{"compound": "tetragonal ordered Hf₀.₅Ti₀.₅O₂", "space_group": "#113", "system": "(1 0 0) slab, 4.7 Å thick", "method": "PBEsol", "ionization energy [eV]": 7.80}
{"compound": "Co3NiFe4", "space_group": "Im-3m", "system": "Mn substituting for Ni, 1 in 4", "method": "PBE", "N(E) within ~0.4 eV of EF [states/eV per atom]": 0.865, "spin polarization ratio near the Fermi energy [%]": -50.82, "total magnetic moment per cell [μ_B]": 69.58, "highest spin magnetic moment among all atomic sites [μ_B]": 2.801}